Simulation summary

Calculations on an O atom (in Cl3HOTa; bonded to H and Ta; accepting an H bond from O) of the adsorbed product of the step O-TaCl4* + H2O → O-TaCl3(OH)* + HCl (earlier: TaCl5 binds at O-H and loses Cl as HCl) on hydroxylated α-cristobalite SiO₂(101) (single silanols, 4.9 OH/nm²) (coverage 0.61 per nm²) with HSE06 ΔSCF on r2SCAN+rVV10 geometries (remark: not checked against measurements; the product may have lower forms) yield an O 1s binding energy shift relative to O bonded to 2 H in gas-phase H₂O of -1.64 eV.
With HSE06 ΔSCF on r2SCAN geometries, we obtain for an O atom (neighbours Zn at 1.87 Å (which has 4 O), Ga at 1.89 Å (4 O), In at 2.21 Å (6 O); 2.16 Å from the defect) at an O vacancy holding two H (charge 0; as two H on metals; the missing O was bonded to 1 In and 2 Ga; nearest metals Ga at 2.0 Å, Ga at 2.0 Å, In at 2.4 Å, Zn at 2.9 Å and Zn at 3.0 Å) in amorphous InGaZnO₄ (remark: not checked against measurements; a learned potential made the glass) an O 1s core-level shift (CLS) from the mean O binding energy in the pristine film of -0.23 eV.